BaSn2S5 (Pccn) | r²SCAN+rVV10 shifted to the HSE06 gap | refractive index in the long-wavelength limit 2.51 | optical dielectric constant 6.30 | refractive index at 589 nm 2.72 | long-wavelength birefringence 0.080 | birefringence Δn at 589 nm 0.115 | direct absorption edge (α = 1 μm⁻¹) 2.76 eV
SrLaAlS4 (strontium lanthanum aluminum sulfide) (P21/m) | r²SCAN shifted to the HSE06 gap | refractive index in the long-wavelength limit 2.26 | optical dielectric constant 5.11 | refractive index at 589 nm 2.36 | long-wavelength birefringence 0.048 | birefringence Δn at 589 nm 0.042 | Abbe number Vd 17
RbZn2(SeO3)2(OH) (P-1) | r²SCAN shifted to the HSE06 gap | refractive index in the long-wavelength limit 1.73 | optical dielectric constant 2.98 | refractive index at 589 nm 1.75 | long-wavelength birefringence 0.106 | birefringence Δn at 589 nm 0.114 | Abbe number Vd 42
PbFCl-type calcium hydride chloride (P4/nmm) | r²SCAN shifted to the HSE06 gap | refractive index in the long-wavelength limit 1.87 | optical dielectric constant 3.49 | refractive index at 589 nm 1.90 | long-wavelength birefringence 0.003 | birefringence Δn at 589 nm 0.000 | Abbe number Vd 33
WMo3Te2Se6 (P-6m2) | r²SCAN shifted to the HSE06 gap with spin–orbit coupling | refractive index in the long-wavelength limit 3.74 | optical dielectric constant 14.0 | refractive index at 589 nm 4.35 | long-wavelength birefringence 0.792 | birefringence Δn at 589 nm 1.105 | direct absorption edge (α = 1 μm⁻¹) 1.23 eV
C10H14O5 (P-1) | r²SCAN+rVV10 shifted to the HSE06 gap | refractive index in the long-wavelength limit 1.65 | optical dielectric constant 2.72 | refractive index at 589 nm 1.68 | long-wavelength birefringence 0.220 | birefringence Δn at 589 nm 0.264 | Abbe number Vd 28
IrAsP (P21) | r²SCAN shifted to the HSE06 gap | refractive index in the long-wavelength limit 3.90 | optical dielectric constant 15.2 | refractive index at 589 nm 4.80 | long-wavelength birefringence 0.099 | birefringence Δn at 589 nm 0.391 | direct absorption edge (α = 1 μm⁻¹) 1.92 eV
K3BrCl2 (P-3m1) | r²SCAN+rVV10 shifted to the HSE06 gap | refractive index in the long-wavelength limit 1.57 | optical dielectric constant 2.47 | refractive index at 589 nm 1.59 | long-wavelength birefringence 0.001 | birefringence Δn at 589 nm 0.001 | Abbe number Vd 45
C16H14ClNO3S (P1) | r²SCAN+rVV10 shifted to the HSE06 gap | refractive index in the long-wavelength limit 1.89 | optical dielectric constant 3.56 | refractive index at 589 nm 1.99 | long-wavelength birefringence 0.611 | birefringence Δn at 589 nm 0.784 | Abbe number Vd 9.4
Li4AgCl5 (lithium silver chloride) (P3m1) | r²SCAN shifted to the HSE06 gap | refractive index in the long-wavelength limit 1.63 | optical dielectric constant 2.67 | refractive index at 589 nm 1.66 | long-wavelength birefringence 0.021 | birefringence Δn at 589 nm 0.022 | Abbe number Vd 43
FeSc7Cl12 (iron scandium chloride) (R-3) | r²SCAN shifted to the HSE06 gap | refractive index in the long-wavelength limit 2.84 | optical dielectric constant 8.05 | refractive index at 589 nm 2.85 | long-wavelength birefringence 1.062 | birefringence Δn at 589 nm 0.037 | direct absorption edge (α = 1 μm⁻¹) 0.53 eV
alpha-copper pyrophosphate | r²SCAN shifted to the HSE06 gap | refractive index in the long-wavelength limit 1.74 | optical dielectric constant 3.04 | refractive index at 589 nm 1.77 | long-wavelength birefringence 0.191 | birefringence Δn at 589 nm 0.220 | Abbe number Vd 32
C28H40Cl4N2Nb (P1) | r²SCAN+rVV10 shifted to the HSE06 gap | refractive index in the long-wavelength limit 1.79 | optical dielectric constant 3.20 | refractive index at 589 nm 1.90 | long-wavelength birefringence 0.074 | birefringence Δn at 589 nm 0.135 | direct absorption edge (α = 1 μm⁻¹) 2.38 eV
LaGaZrO5 (lanthanum gallium zirconium oxide) (C2/c) | r²SCAN shifted to the HSE06 gap | refractive index in the long-wavelength limit 1.94 | optical dielectric constant 3.77 | refractive index at 589 nm 1.97 | long-wavelength birefringence 0.061 | birefringence Δn at 589 nm 0.062 | Abbe number Vd 41
Ba2BiInTe5 (Cmc21) | r²SCAN shifted to the HSE06 gap with spin–orbit coupling | refractive index in the long-wavelength limit 3.18 | optical dielectric constant 10.1 | refractive index at 589 nm 3.67 | long-wavelength birefringence 0.342 | birefringence Δn at 589 nm 0.244 | direct absorption edge (α = 1 μm⁻¹) 1.30 eV
Sr2ZnCoO2S2 (P3m1) | r²SCAN shifted to the HSE06 gap | refractive index in the long-wavelength limit 2.02 | optical dielectric constant 4.09 | refractive index at 589 nm 2.08 | long-wavelength birefringence 0.133 | birefringence Δn at 589 nm 0.162 | Abbe number Vd 23